bare Si(111), with adatoms and rest atoms (2×2), surface Si atom (bonded to 4 Si; 1.9 Å below the adsorbate-free surface's top heavy atom; one of 2 alike) beside reacted AlMe3 (split into C2H6Al (on Si) and CH3 (on Si)), coverage 0.65 per nm²; PBEsol ΔSCF on r²SCAN+rVV10 geometries (remark: its lab check passed, but had no case like this; the real surface's full reconstruction is left out; other products may be lower); Si 2p3/2 core ionization energy (relative to the vacuum level of the surface with no adsorbate, calibrated using one experimental peak) 104.22 eV; silicon 2p3/2 core-electron binding energy shift (ΔCEBE) from the same level in the substrate 0.00 eV
SiMe3(NMe2) adsorbed on bare amorphous HfO2, coverage 0.84 per nm², intact; rev-vdW-DF2//r²SCAN+rVV10 (remark: not checked against measurements; one small patch, and a learned potential made the glass); adsorption energy, defined as E(adsorbate/surface) − E(surface) − E(free adsorbate) -1.54 eV
the aqueous cleavage of the Si-C bond of Si(OH)3-CH3 (a cluster model of a low-k organosilicate) by water, 1 further explicit water, in pure water, an alternative to the lowest path found, dissociative path; LC-ωPBE-D3(BJ)/SMD//B3LYP-D4 (remark: this method missed its lab check; rough, as a constrained structure stands in for a saddle); Gibbs free energy barrier at 25 °C (largest rise from the reactants or any preceding minimum) 222.8 kJ mol⁻¹
a-InGaZnO (In:Ga:Zn = 2:3:1), Zn atom (bonded to 4 O; to 5 O without the defect; 2.67 Å from the defect) at an O vacancy (charge +2; the missing O was bonded to 2 In, 1 Ga and 1 Zn; nearest metals In at 2.3 Å, In at 2.6 Å, Zn at 2.7 Å, Ga at 2.7 Å and In at 3.4 Å); HSE06 on r²SCAN geometries (remark: such values missed their lab check; a learned potential made the glass); ⁶⁷Zn NQCC (C_Q) -27.3 MHz